Task: estimate the r²SCAN result for ZrLu$_3$ (Pm-3m) (constrained to the Sc$_3$Zr lattice).
Answer: lowest optical-branch frequency at the BZ center (negative for an imaginary mode) 111.3 cm⁻¹, dimensionless electron–phonon coupling λ$_{el}$-ph 0.710 and electron mean free path λ (300 K) 2.329 nm

Task: estimate the Stillinger-Weber (force field) result for ordered Zn$_{0.25}$Cd$_{0.75}$S$_{0.25}$Se$_{0.5}$Te$_{0.25}$ (Cm) (uniaxial [010] strain of +1%) (remark: without LO-TO splitting).
Answer: highest phonon wavenumber at q = 0 (without LO–TO splitting) 402 cm⁻¹